At the vdW-DF-cx level, NbNi2Rh3Al2 (P3m1) (remark: doubtful: it includes the strain energy of another functional's geometry) shows an enthalpy of formation of -0.4 eV per atom.
At the r2SCAN meta-GGA level, MgPbS4Sn2 (Cmmm) shows a shear modulus (VRH average) of 31.71 GPa, a VRH Young's modulus of 81.35 GPa, a Voigt-Reuss-Hill Poisson ratio ν_VRH of 0.283, a polycrystalline longitudinal sound velocity of 4.433 km/s, a transverse sound velocity vt of the polycrystalline aggregate of 2.440 km/s and a Debye temperature ΘD from the average sound velocity of 283.6 K.
At the r2SCAN+D3(BJ) level, Mo3ReS6Te2 (Imm2) (+0.75% equibiaxial strain in (010)) shows an a-axis lattice constant of 3.252 Å, a lattice parameter b of 25.78 Å, a lattice parameter c of 5.661 Å, a density of 6.448 g/cc, an average nearest-neighbor distance of 2.457 Å and a minimum first-shell distance around Re of 2.409 Å.
At the r2SCAN meta-GGA level, AuBi2LaZn (P3m1) shows a volume of 30 A^3/atom.
According to GGA-PBEsol, AgZn5 (P4/mmm) has a D(E) averaged from about 0.2 eV below to about 0.2 eV above EF of 0.270 states/eV per atom and a ΔE (vs. P-62m phase) of 50.41 meV/atom.
At the SG4 level, Hg2Pb2S3Te (Amm2) (remark: doubtful) shows an effective mass of electrons of 0.27 mₑ.
At the r2SCAN meta-GGA level, AlCoMnTa (F-43m) (+0.8% equibiaxial strain in (110)) shows a volume of 13 A^3/atom.
At the SG4 level, Ge4SeTe3 (Cm) (remark: without LO-TO splitting) shows a highest Γ-point phonon frequency of 180 cm-1.
At the GGA-PBEsol level, FeMn3Ni12 (Im-3m) shows a volume of 11 A^3/atom.
According to PBEsol+DMFT, C4H12Br2CuN20 (P4nc) (cell parameters taken from C4H12Cl2CuN20) has a maximum long-time d-shell magnetic moment in the paramagnetic phase of 0.752 μ_B and a max. instantaneous d moment of 0.887 μ_B.
According to PET-OMat-S (machine-learned potential), Ag2GeMgSe4 (I-42m) has a volume of 27 A^3/atom.
At the HSE06 hybrid DFT level, SrCa7Ni4 (P1) (+3% biaxial strain in the (100) plane) shows a D(E) averaged from about 0.4 eV below to about 0.4 eV above EF of 0.570 states/eV per atom, a strain-induced change in total energy of 6.939 meV/atom and a mean in-plane stress (negative in compression) of 1.130 GPa.